First-principles data

[PBEsol] AlRu₂LaO₆ (space group Pmn2₁, No. 31), Hf at the La position, 1 in 4 (remark: doubtful): substitution energy = -0.23 eV
[r2SCAN] Ti3Ir (space group Fm-3m): lattice parameter along the a axis = 6.263 Å, density = 9.078 g/cc, mean nearest-neighbour distance = 2.712 Å, shortest interatomic distance = 2.712 Å
[r2SCAN] PdZrSi (space group P31m, No. 157), Ga at the Si position (next to 6 Pd and 3 Zr), 1 in 9: density of electronic states g(E) within roughly 0.4 eV on either side of the Fermi level = 0.464 states/eV per atom
[r2SCAN] GaV₂Ti₂S₈(110) slab (space group Imm2, No. 44), 14.5 Å film: E_surf = 0.37 J m⁻²
[PET-OMat-S (machine-learned potential)] D022 Al₃Ta, In at the Ta position, 1 in 9: substitution energy = 2.95 eV
[SCAN+rVV10] Al₃Cu₂Rh (space group P3̄m1, No. 164): density of electronic states g(E) within roughly 0.4 eV on either side of the Fermi level = 0.243 states/eV per atom
[PBEsol] CrAs₂ (space group Pnn2, No. 34), Ge at the As position, 1 in 24: net μ_spin per cell = 0.926 μ_B, largest atomic spin magnetic moment = 2.466 μ_B
[rMS-RPBEl] Mo₃Nb₂(101̄1) slab (space group R3̄m, No. 166), 11.2 Å film: work function = 3.19 eV
[r²SCAN+SOC] CuZr₈(100) slab (space group I4/mmm, No. 139), 18.9 Å film (remark: doubtful: it includes the strain energy of another functional's geometry): E_surf = 1.80 J m⁻²
[LDA] Au₂Ni₄Si₇, thin film exposing the (001) face, about 8 Å thick, with Pt for the outermost Ni: density of electronic states g(E) within roughly 0.2 eV on either side of the Fermi level = 0.387 states/eV per atom
[HISS] Ca2MnI6, neutral Mn-on-Ca antisite in a sheet, 36-atom cell: ionization potential (IP) = 7.41 eV
[PBEsol] PdLa₂Ca, thin film exposing the (100) face, about 11 Å thick (on the ordered crystal's own axes), with Mg for the outermost Ca: work function = 2.99 eV
[r2SCAN] Ir₆Hf₅Mg (space group C2/m, No. 12), Ru at the Ir position (next to 6 Hf, 4 Ir and 2 Mg), 1 in 12: density of electronic states g(E) within roughly 0.4 eV on either side of the Fermi level = 0.487 states/eV per atom
[PBEsol] Co₃Ir₃WNb (space group Amm2, No. 38), Ru at the Ir position (site 1 of 2), 1 in 12: substitution energy = 0.44 eV
[PBEsol] Ga₄Cu₃Sr₂Ge (space group P4̄m2, No. 115): density of electronic states g(E) within roughly 0.4 eV on either side of the Fermi level = 0.405 states/eV per atom
[HSE06] Ga₇PdY₂ (space group P4̄m2, No. 115), Cd at the Ga position (site 2 of 5), 1 in 28: density of electronic states g(E) within roughly 0.4 eV on either side of the Fermi level = 0.239 states/eV per atom
[r2SCAN] Sn₅Ge₅Si₂ (space group Cm, No. 8), neutral Si-on-Ge antisite (next to 2 Ge and 2 Sn), 36-atom cell, from the pure elements: ΔE_f = 0.12 eV
[r²SCAN+SOC] Pt4ZnAu3 (space group Fmm2): formation energy = -0.09 eV atom⁻¹
[PBEsol] AlSc₂Y₂N₅ (space group C2/m, No. 12): formation energy = -1.69 eV atom⁻¹
[HSE06] MoW₂Nb₃(110) slab (space group P4mm, No. 99), 9.0 Å film (remark: doubtful: it includes the strain energy of another functional's geometry): E_surf = 2.94 J m⁻²
[r²SCAN+rVV10] NbNi14Zn (space group P4/mmm), Ru substituting for Ni (site 4 of 5), 1 in 28: density of electronic states g(E) within roughly 0.4 eV on either side of the Fermi level = 0.977 states/eV per atom, spin polarisation in the vicinity of the Fermi level = -65.56 %, net μ_spin per cell = 15.34 μ_B, largest atomic spin magnetic moment = 0.980 μ_B
[r²SCAN+rVV10] AlFe₄Si₃ (space group P4/mmm, No. 123), neutral missing Si atom (site 2 of 3), 32-atom cell, from the pure elements (remark: doubtful: it includes the strain energy of another functional's geometry): ΔE_f = 4.40 eV
[LDA] YCa₃ (space group P4/nmm, No. 129), neutral missing Y atom, 32-atom cell: density of electronic states g(E) within roughly 0.4 eV on either side of the Fermi level = 1.326 states/eV per atom
[r2SCAN] V₂Zr₃HfN₆ (space group P1̄, No. 2), neutral N interstitial, 24-atom cell, from the pure elements: ΔE_f = 3.54 eV
[r²SCAN+D3(BJ)] Ga₄In₃P₆As (space group Cm, No. 8), neutral missing In atom (site 3 of 3), 28-atom cell (remark: doubtful: the moment doesn't fit the electron count, so bands are partly filled on this k-mesh): net μ_spin per cell = 1.865 μ_B, largest atomic spin magnetic moment = 0.434 μ_B
[r2SCAN] ZnCu₁₄Mn (space group Amm2, No. 38), neutral missing Cu atom (site 2 of 7), 48-atom cell: mean outward NN displacement Δr around the defect = -0.023 Å, max. displacement of host atoms = 0.037 Å
[r²SCAN+SOC] Ta4WMo5 (space group P4/mmm): density of electronic states g(E) within roughly 0.2 eV on either side of the Fermi level = 0.530 states/eV per atom
[r²SCAN+D3(BJ)] HfSSe (space group C2/m, No. 12), two-dimensional (2D) nanosheet, 3 layers: ionization potential (IP) = 6.12 eV
[r2SCAN] anti-CdI2-type Ti₂O: density of electronic states g(E) within roughly 0.4 eV on either side of the Fermi level = 0.359 states/eV per atom
[PBEsol] ZrSrO₃(010) slab (space group C2/c, No. 15), 10.0 Å film: calculated lowest direct band-gap energy E_dir = 2.980 eV
[PBEsol] Pt2B (space group Pnnm): formation energy = -0.25 eV atom⁻¹
[LDA] Ti2Bi (space group I4/mmm), (100) surface, 6.1 Å film: density of electronic states g(E) within roughly 0.2 eV on either side of the Fermi level = 1.705 states/eV per atom